Within DFT-r2SCAN, PtS-type platinous oxide is found to have a plasma energy ħω_p of 0.94 eV, a √⟨v_F²⟩ of 1.94 ×10⁵ m/s, a resistivity–mean free path product (ρλ) of 121 ×10⁻¹⁶ Ω m², a lowest free-carrier plasma energy of 0.65 eV, a ħω_p (max) of 1.05 eV and a product of bulk resistivity and mean free path (ρ_0λ) along the optimal axis of 102 ×10⁻¹⁶ Ω m². Within DFT-r2SCAN, BaPd (P63/mmc) is found to have a plasma energy ħω_p of 1.95 eV, a √⟨v_F²⟩ of 4.43 ×10⁵ m/s, a resistivity–mean free path product (ρλ) of 61.9 ×10⁻¹⁶ Ω m², a lowest free-carrier plasma energy of 1.73 eV, a ħω_p (max) of 2.05 eV and a product of bulk resistivity and mean free path (ρ_0λ) along the optimal axis of 54.3 ×10⁻¹⁶ Ω m². monoclinic Mn2La2Si2N (C2/m) was studied in DFT-r2SCAN, where its plasma energy ħω_p equals 1.29 eV, its √⟨v_F²⟩ equals 2.20 ×10⁵ m/s, its resistivity–mean free path product (ρλ) equals 70.8 ×10⁻¹⁶ Ω m², its lowest free-carrier plasma energy equals 1.05 eV, its ħω_p (max) equals 1.55 eV and its product of bulk resistivity and mean free path (ρ_0λ) along the optimal axis equals 48.7 ×10⁻¹⁶ Ω m². orthorhombic BaCaMg intermetallic (Imma) was studied in DFT-r2SCAN, where its plasma energy ħω_p equals 2.55 eV, its √⟨v_F²⟩ equals 3.26 ×10⁵ m/s, its resistivity–mean free path product (ρλ) equals 26.9 ×10⁻¹⁶ Ω m², its lowest free-carrier plasma energy equals 2.13 eV, its ħω_p (max) equals 3.00 eV and its product of bulk resistivity and mean free path (ρ_0λ) along the optimal axis equals 21.6 ×10⁻¹⁶ Ω m².